First-principles data

compound & symmetry & case & theory & remark & surface formation energy [J/m2] & experiment \\
\hline
InAuCuBi & P3m1 & (11-20) surface, 6.5 Å film & LDA & doubtful: it includes the strain energy of another functional's geometry & 0.86 & - \\
CaYCu2Ga4 (110) & Amm2 & d_slab = 3.6 Å & LDA & doubtful: it includes the strain energy of another functional's geometry & 1.39 & - \\
La4In2O (100) & I4/mmm & d_slab = 7.3 Å & PBEsol & - & 0.91 & - \\
TaPt2Ni & Pmmn & (100) surface, 4.4 Å film & HSEsol+SOC & doubtful: it includes the strain energy of another functional's geometry & 2.45 & - \\
GdLa2O3 (10-10) & P-3m1 & d_slab = 12.2 Å & PBEsol & - & 1.33 & - \\
Mg2CdHgSe4 (010) & Cm & d_slab = 10.7 Å & r²SCAN+rVV10+SOC & doubtful: it includes the strain energy of another functional's geometry & 0.50 & - \\
bismuth(III) selenide (100) & P2_1/m & d_slab = 21.7 Å & r2SCAN & - & 0.12 & - \\
Si2CSn (100) & Fmm2 & d_slab = 5.5 Å & r²SCAN+SOC & doubtful: it includes the strain energy of another functional's geometry & 1.14 & - \\
Ca2Hf3O8 & C2/m & (110) surface, 5.5 Å film & PBEsol & - & 1.18 & - \\
CoPtNi2 (110) & P4mm & d_slab = 3.7 Å & HSE06 & doubtful: it includes the strain energy of another functional's geometry & 1.75 & - \\
Y4Zn3Sn (10-10) & R-3m & d_slab = 7.3 Å & HSE06 & doubtful: it includes the strain energy of another functional's geometry & 1.19 & - \\
La8Al2Ge (001) & C2/m & d_slab = 13.4 Å & r2SCAN & - & 0.86 & - \\
AgSb3 (10-10) & R-3m & d_slab = 12.1 Å & r2SCAN & - & 0.36 & - \\
Rb2K2CdP2 (11-20) & R-3m & d_slab = 14.5 Å & SG4 & doubtful: it includes the strain energy of another functional's geometry & 0.25 & - \\
gamma-BeCu (110) & - & d_slab = 9.4 Å & TM & - & 2.31 & - \\
TiMnIrGe (110) & F-43m & d_slab = 4.2 Å & PBEsol+SOC & doubtful & 2.00 & - \\
potassium cyanamide (100) & C2/m & d_slab = 10.9 Å & PBEsol+D3(BJ) & doubtful: it includes the strain energy of another functional's geometry & 0.69 & - \\
CrRh2Te4 & C2/m & (110) surface, 3.8 Å film & SevenNet-0 (machine-learned potential) & - & 0.38 & - \\
Ba2ScO4 (001) & I4/mmm & d_slab = 13.2 Å & OFR2 & doubtful: it includes the strain energy of another functional's geometry & 0.56 & - \\
δ-chromium (001) & - & d_slab = 12.9 Å & PBEsol & - & 3.83 & Cr (bcc, Im-3m): mean surface energy 2.32 J/m² (value for 0 K) \\
LaRhPdIn2 (100) & P4/nmm & d_slab = 6.8 Å & vdW-DF3-opt1 & doubtful: it includes the strain energy of another functional's geometry & 1.16 & - \\
MgY2Te4 (010) & C2/m & d_slab = 10.6 Å & HSE06 & - & 0.50 & - \\
Ta8Ru & I4/mmm & (110) surface, 13.8 Å film & r2SCAN & - & 2.74 & - \\
Cu2SnS2Se (110) & Cmc2_1 & d_slab = 11.6 Å & PBEsol & - & 0.45 & - \\